First-principles data

When Fe6GaGe (P-6m2) is calculated with WC, the net magnetic moment μ is 1.62 μ_B/atom.
When KInI₃ (potassium indium iodide) (R3̄, No. 148) is calculated with DFT-r2SCAN, the cell volume per atom is 44.8 A^3/atom.
When the Mn-Co-Pd compound MnCo₃Pd (Imm2, No. 44) is calculated with DFT-HSE06 (remark: doubtful: the result may owe much to the strain of another method's geometry), the D(E) averaged from about 0.2 eV below to about 0.2 eV above EF is 0.285 states/eV per atom, the spin polarization ratio near the Fermi energy is -30.04 % and the largest local magnetic moment (spin contribution) is 3.737 Bohr magnetons.
We ran PBEsol+U on NiTa₂O₆ (nickel tantalate) (Cmmm, No. 65) (remark: not the ground state; doubtful) and found that its direction-averaged hole mass mh (harmonic mean) is 1.346 m_0.
We ran DFT-HSE06 on PtNi₂Si₄ (platinum nickel silicide) (R3̄m, No. 166) and found that its single-crystal elastic constant C33 is 393.6 GPa, its single-crystal elastic constant C44 is 87.72 GPa, its νH is 0.328, its longitudinal wave speed cL in a polycrystal is 6.084 km s⁻¹, its polycrystalline shear wave velocity is 3.076 km s⁻¹ and its ΘD (elastic) is 431.4 K.
When PbSn₂HgTe₄ (lead tin mercury telluride) (Imma, No. 74) (Imma ordering, 46% unlike pairs) is calculated with DFT-r2SCAN, the ρ is 7.515 g/cm^3, the mean distance to the closest neighbouring atom is 3.150 Å, the lattice parameter along the a axis is 8.898 Å, the unit-cell parameter b is 8.995 Å and the length of lattice vector c is 12.76 Å.
We ran PET-OMat-S+D3(BJ) (machine-learned potential) on MgSc₂S₄ (magnesium scandium sulfide) (R3̄m, No. 166) and found that its single-crystal elastic constant C44 is 3.80 GPa and its νH is 0.425.
When Ca2SeF2 (P-3m1) (on the lattice of Ca2SF2) is calculated with DFT (LDA) (remark: doubtful), the direction-averaged hole mass mh (harmonic mean) is 0.799 m_0.
When C1 In6 N2 (C2/m, No. 12) is calculated with MACE-MPA-0 (machine-learned potential), the lowest q = 0 optical phonon frequency ν_opt (minus sign if imaginary) is 60.03 cm-1.
We ran GW (G₀W₀@r2SCAN) on ordered GaP₀.₇₅As₀.₂₅ (R3m, No. 160) and found that its calculated min. direct gap is 2.224 eV.
When Mg3Zn4Te7 (Cm) (on the lattice of Cd3Zn4Te7) is calculated with DFT-r2SCAN, the ΘD (elastic) is 212.3 K.
We ran SCAN+rVV10 on Al₂ZrO₅ (aluminum zirconium oxide) (Cmcm, No. 63) and found that its CBM effective mass is 1.49 m_0.